Computed values

Within r²SCAN, Co substituting for Al at the Σ5 (210)[001] symmetric tilt grain boundary in L12 Al3Sc (substituting on the most open Al site, one solute atom per 1.12 nm²) (remark: not checked against measurements) is found to have a segregation energy relative to a substitutional site in bulk Al3Sc (negative = favorable segregation) of -0.93 eV.
A Zn atom (bonded to 4 O; 2.81 Å from the defect) at an O vacancy holding one H (charge +1; as H on metal; the missing O was bonded to 1 In, 1 Ga and 1 Zn; nearest metals Ga at 1.7 Å, Zn at 2.1 Å, In at 2.3 Å, Zn at 2.8 Å and Zn at 3.0 Å) in glassy InGaZnO4 was studied in r²SCAN (remark: not checked against measurements; a learned potential made the glass; without the cell's charged background, about 0.2 eV higher per unit of positive charge; with the core hole its sign may differ), where its Zn 1s BE shift (initial state only) vs. mean Zn BE of the defect-free film equals 0.09 eV and its initial-state Zn 1s core-level binding energy shift relative to the same atom in the defect-free structure equals 0.12 eV.
Within transition-state theory on rev-vdW-DF2//r2SCAN+rVV10, the reaction acetone → C3H5O* + H* (by C-H scission) on clean tungsten (110) surface (1.13 nm² periodic slab, gas held at 10 Pa) (remark: this method missed its lab check on sticking probabilities) is found to have a log10 of the back-reaction rate constant in s⁻¹ at 250 °C of 3.9 and a decadic logarithm of the reaction probability per incident molecule at 250 °C of 0.0.
The reaction O-H* + Ru(C6H6)(chd) → O-Ru(C6H6)(chd·H)* (Ru(C6H6)(chd) = (benzene)(1,3-cyclohexadiene)ruthenium) on methylated a-SiO2 representing SiOCH, with surface densities of 2.8 nm⁻² for Si-CH3 and 1.4 nm⁻² for OH (1.45 nm² supercell) was studied in rev-vdW-DF2//r2SCAN+rVV10 (remark: not checked against measurements; one patch of a glass that a learned potential made; the slab may have a lower form), where its reaction energy before product desorption, relative to the separated reactants equals -0.59 eV.